Computed values

| Crystal | Symmetry | measured | Functional | Remark | Result |
|---|---|---|---|---|---|
| BN | Fmm2 | BN (hexagonal, P63/mmc): band gap = 5.97 eV (single crystal) | hybrid DFT (HSE06) | - | theoretical band gap Eg 4.57 eV |
| KScS2 | R-3m | - | G0W0 from r²SCAN | - | theoretical difference between the direct and fundamental G0W0 band gaps without excitonic effects 0.87 eV |
| Ce2CdN2Se2 | P42/nmc | - | r²SCAN+rVV10 | - | elastic shear modulus 39 GPa; Young's modulus of elasticity 101 GPa |
| Eu(OCN)2 | Fdd2 | - | DFT (r2SCAN) | - | volume 14.3 Å^3/atom |
| YTh2Mg3 | P-3m1 | - | DFT (r2SCAN) | - | elastic shear modulus 28 GPa; Young's modulus of elasticity 70 GPa |
| NaFeVO4 | I-4 | - | r²SCAN+rVV10 | - | formation energy from the elements -2.13 eV/atom |
| GdBiV2O8 | I-4 | - | DFT (r2SCAN) | the magnetic order is undecided | magnetic moment per atom 0.58 μB/atom |
| Ta6FeNi2 | I4/mcm | - | DFT (r2SCAN) | - | magnetic moment per atom 0.00 μB/atom |
| Cs4PtCN2 | C2/m | - | DFT (r2SCAN) | - | ρ_calc 4.62 g/cc; energy above the convex hull of competing phases 0 meV per atom; cohesive energy 3.59 eV/atom |
| Cd(NH2)I | Pmm2 | - | r²SCAN+rVV10 | - | theoretical monolayer Eg,dir − Eg 0.09 eV; ionisation energy of a free-standing layer 4.63 eV; vacuum potential step across an isolated monolayer 2.54 eV; theoretical band gap shift of the free-standing single layer relative to the bulk -0.30 eV; net magnetic moment per unit area of a freestanding monolayer 0 μB per nm² |
| ordered BSe0.5S0.5 | R-3m | - | DFT (r2SCAN) | - | formation energy from the elements -0.32 eV/atom |
| NaMn2SbSe | P4mm | - | a study of an altermagnet's splitting in HSE06 (with r²SCAN's k-mesh correction) | from a coarse k-mesh | mean altermagnetic spin-splitting energy calculated with the HSE06 hybrid functional 0.299 eV |